Calculations on Hf(NO3)4 adsorbed on a full inhibitor layer of bis(dimethylamino)dimethylsilane (bound by SiMe2(NMe2)2 + H* → SiC4H12N* + C2H7N; 2.1 per nm²), less one molecule per cell, on a-SiO₂ with a surface OH coverage of 4.1 per nm² (supercell area 1.45 nm², p_gas = 10 Pa) with transition-state theory on optB88-vdW//r²SCAN+rVV10 (remark: not checked against measurements; one patch of a glass that a learned potential made; the reference layer relaxed to a lower form; the slab has a lower form; with estimated vibrations) yield a log10 of the equilibrium fractional coverage by the intact molecule at 250 °C, ignoring reactions of -4.1.